Within PBEsol, a (010)-oriented La1 Mo1 O4 surface (C2/c) (5.7 Å film) is found to have an electron affinity (EA) of 3.3 eV. Within r2SCAN+SOC, a Zr_{Sr} center in Ca1 In1 N1 Sr2 (P4/mmm) (1 in 16) (remark: doubtful: it includes the strain energy of another functional's geometry) is found to have a substitution energy E_sub of -1.5 eV. Pt3 Ta2 Ti3 (Cmmm) was studied in vdW-DF3-opt2 (remark: doubtful: it includes the strain energy of another functional's geometry), where its energy of mixing ΔE_mix (reference states: Ta₅Pt₃ and Ti₅Pt₃, both in space group Cmmm) equals 2.632 meV per atom. a (001)-oriented Ce1 F1 S1 surface (P4/nmm) (13.8 Å film) was studied in PBEsol, where its surface energy γ equals 0.6 J m-2. Within MS0, Cu1 Mo2 O8 Zn1 (P1̄) is found to have a magnetic moment per atom of 0.1 μ_B/atom. Within LDA, a neutral V_{Al} center (4-fold site) in Al3 Ba2 In5 (P4̄m2) (30-atom cell, from the pure elements) (remark: doubtful: it includes the strain energy of another functional's geometry) is found to have a defect formation energy of 0.8 eV. a (010)-oriented Se1 Te1 Zn2 surface (Cm) (4.1 Å film) was studied in SG4, where its electron affinity (EA) equals 3.0 eV. A neutral V_{Cl} center in matlockite-type CaHCl (48-atom cell, from the pure elements) was studied in r2SCAN, where its defect formation energy equals 4.7 eV.